First-principles data

organosilicate glass (SiCOH) with one methyl group to three Si (modelled as Si30C10O55H30), reaction Si-O + H2S → Si-SH + H-O of one molecule with one Si-O bond, at one 1.63 Å bond picked for a low transition state, with the attacked Si bonded to 4 O, and the leaving O to 2 Si at an angle of 126° to the bond / PBE0-D3(BJ) on r2SCAN+rVV10 geometries (remark: the glass is a bond-switching model) / computed Eg (Γ point, unreacted cell without the molecule): 8.08 eV / computed Γ-point electronic gap of the cell in the initial state (molecule in place, not yet reacted): 6.43 eV / computed HOMO–LUMO gap of the transition-state cell at Γ: 7.22 eV / computed Γ-point band gap of the product supercell: 6.77 eV
amorphous phase of GeSe2, reaction Ge-Se + HBr → Ge-Br + H-Se of one molecule with one Ge-Se bond, at one 2.39 Å bond picked for a low transition state, with the attacked Ge bonded to 4 Se, and the leaving Se to 2 Ge at an angle of 103° to the bond / PBE0-D3(BJ) on r2SCAN+rVV10 geometries (remark: a learned potential made the glass) / computed Eg (Γ point, unreacted cell without the molecule): 2.58 eV / computed Γ-point electronic gap of the cell in the initial state (molecule in place, not yet reacted): 2.59 eV / computed Γ-point band gap of the product supercell: 2.62 eV
amorphous HfSiO4, reaction Hf-O + HBr → Hf-Br + H-O of one molecule with one Hf-O bond, at one 1.95 Å bond picked for a low product, with the attacked Hf bonded to 6 O, and the leaving O to 2 Hf at an angle of 107° to the bond / PBE0-D3(BJ) on r2SCAN+rVV10 geometries (remark: a learned potential made the glass) / computed Eg (Γ point, unreacted cell without the molecule): 6.72 eV
amorphous Zn2SiO4, reaction Zn-O + H2 → Zn-H + H-O of one molecule with one Zn-O bond, at one 3.4 Å bond picked for a low transition state, with the attacked Zn bonded to 3 O, and the leaving O to 1 Si and 1 Zn at angles of 107° and 120° to the bond / PBE0-D3(BJ) on r2SCAN+rVV10 geometries (remark: a learned potential made the glass; reducing the cations instead may be far more favourable; the attacked bond doesn't fully break) / computed HOMO–LUMO gap of the transition-state cell at Γ: 4.86 eV / computed Γ-point band gap of the product supercell: 4.86 eV
amorphous La2Hf2O7, reaction La-O + HF → La-F + H-O of one molecule with one La-O bond, at one 2.4 Å bond picked as typical, with the attacked La bonded to 7 O, and the leaving O to 1 Hf and 2 La at angles of 100° and 106° to the bond / PBE0-D3(BJ) on r2SCAN+rVV10 geometries (remark: a learned potential made the glass; the molecule falls apart with no barrier; the attacked bond doesn't fully break) / computed Γ-point band gap of the product supercell: 5.89 eV
amorphous SiO2 of ordinary density, built by bond switching, reaction Si-O + H2 → Si-H + H-O of one molecule with one Si-O bond, at one 1.62 Å bond picked for a low transition state, with the attacked Si bonded to 4 O, and the leaving O to 2 Si at an angle of 122° to the bond / PBE0-D3(BJ) on r2SCAN+rVV10 geometries (remark: the glass is a bond-switching model) / computed Eg (Γ point, unreacted cell without the molecule): 8.31 eV / computed Γ-point electronic gap of the cell in the initial state (molecule in place, not yet reacted): 8.36 eV
amorphous phase of Nb2O5, reaction Nb-O + CH3OH → Nb-OCH3 + H-O of one molecule with one Nb-O bond, at one 2.15 Å bond picked as typical, with the attacked Nb bonded to 6 O, and the leaving O to 3 Nb at angles of 118° and 131° to the bond / PBE0-D3(BJ) on r2SCAN+rVV10 geometries (remark: a learned potential made the glass) / computed Eg (Γ point, unreacted cell without the molecule): 4.87 eV / computed Γ-point electronic gap of the cell in the initial state (molecule in place, not yet reacted): 4.90 eV
H-free amorphous silicon oxycarbide with 9 at.% C (Si42C10O64 model), reaction Si-C + HBr → Si-Br + H-C of one molecule with one Si-C bond, at one 1.89 Å bond picked as typical, with the attacked Si bonded to 3 O and 1 C, and the leaving C to 4 Si at angles of 107°, 114° and 117° to the bond / PBE0-D3(BJ) on r2SCAN+rVV10 geometries (remark: the glass is a bond-switching model) / computed Eg (Γ point, unreacted cell without the molecule): 7.16 eV
a-SiC:H with 42 at.% H (modeled as Si40C44H60), reaction Si-Si + CH3OH → Si-OCH3 + H-Si of one molecule with one Si-Si bond, at one 2.47 Å bond picked as typical, with the attacked Si bonded to 3 C and 1 Si, and the leaving Si to 3 C and 1 Si at angles of 101°, 110° and 119° to the bond / PBE0-D3(BJ) on r2SCAN+rVV10 geometries (remark: the glass is a bond-switching model) / computed Eg (Γ point, unreacted cell without the molecule): 4.67 eV / computed Γ-point electronic gap of the cell in the initial state (molecule in place, not yet reacted): 4.72 eV / computed HOMO–LUMO gap of the transition-state cell at Γ: 4.32 eV / computed Γ-point band gap of the product supercell: 4.76 eV
amorphous phase of Zr2Al2O7, reaction Zr-O + H2 → Zr-H + H-O of one molecule with one Zr-O bond, at one 2.16 Å bond picked as typical, with the attacked Zr bonded to 6 O, and the leaving O to 1 Al and 2 Zr at angles of 117° and 125° to the bond / PBE0-D3(BJ) on r2SCAN+rVV10 geometries (remark: a learned potential made the glass) / computed Eg (Γ point, unreacted cell without the molecule): 6.10 eV / computed Γ-point electronic gap of the cell in the initial state (molecule in place, not yet reacted): 6.08 eV
amorphous phase of CaMgSi2O6, reaction Si-O + NH3 → Si-NH2 + H-O of one molecule with one Si-O bond, at one 1.68 Å bond picked as typical, with the attacked Si bonded to 4 O, and the leaving O to 2 Si and 1 Mg at angles of 96° and 126° to the bond / PBE0-D3(BJ) on r2SCAN+rVV10 geometries (remark: a learned potential made the glass) / computed Eg (Γ point, unreacted cell without the molecule): 6.59 eV / computed Γ-point electronic gap of the cell in the initial state (molecule in place, not yet reacted): 6.47 eV / computed HOMO–LUMO gap of the transition-state cell at Γ: 6.42 eV / computed Γ-point band gap of the product supercell: 6.46 eV
amorphous phase of HfAl2O5, reaction Al-O + H2 → Al-H + H-O of one molecule with one Al-O bond, at one 1.66 Å bond picked for a low transition state, with the attacked Al bonded to 4 O, and the leaving O to 2 Al at an angle of 139° to the bond / PBE0-D3(BJ) on r2SCAN+rVV10 geometries (remark: a learned potential made the glass) / computed Eg (Γ point, unreacted cell without the molecule): 6.43 eV / computed Γ-point electronic gap of the cell in the initial state (molecule in place, not yet reacted): 6.51 eV
amorphous phase of SrTiO3, reaction Sr-O + NH3 → Sr-NH2 + H-O of one molecule with one Sr-O bond, at one 2.61 Å bond picked for a low product, with the attacked Sr bonded to 8 O, and the leaving O to 1 Ti and 3 Sr at angles of 87°, 104° and 159° to the bond / PBE0-D3(BJ) on r2SCAN+rVV10 geometries (remark: a learned potential made the glass; the attacked bond doesn't fully break) / computed HOMO–LUMO gap of the transition-state cell at Γ: 5.56 eV / computed Γ-point band gap of the product supercell: 5.27 eV
amorphous Hf2Si2O5N2, reaction Si-N + HCl → Si-Cl + H-N of one molecule with one Si-N bond, at one 1.7 Å bond picked for a low transition state, with the attacked Si bonded to 3 O and 1 N, and the leaving N to 2 Si and 2 Hf at angles of 88°, 121° and 142° to the bond / PBE0-D3(BJ) on r2SCAN+rVV10 geometries (remark: a learned potential made the glass) / computed Eg (Γ point, unreacted cell without the molecule): 4.96 eV / computed Γ-point electronic gap of the cell in the initial state (molecule in place, not yet reacted): 4.99 eV
amorphous phase of La2Si2O7, reaction Si-O + NH3 → Si-NH2 + H-O of one molecule with one Si-O bond, at one 1.62 Å bond picked for a low transition state, with the attacked Si bonded to 4 O, and the leaving O to 1 Si and 2 La at angles of 85° and 125° to the bond / r2SCAN+rVV10 (remark: a learned potential made the glass; the highest of 3 saddles; a higher saddle may lie on the way) / computed HOMO–LUMO gap of the transition-state cell at Γ: 4.10 eV
borophosphosilicate glass with a 3:2:14 molar ratio of boron to phosphorus to silicon (model composition Si28B6P4O75), reaction Si-O + HBr → Si-Br + H-O of one molecule with one Si-O bond, at one 1.62 Å bond picked for a low transition state, with the attacked Si bonded to 4 O, and the leaving O to 1 B and 1 Si at an angle of 123° to the bond / PBE0-D3(BJ) on r2SCAN+rVV10 geometries (remark: the glass is a bond-switching model; a higher saddle may lie on the way) / computed HOMO–LUMO gap of the transition-state cell at Γ: 7.11 eV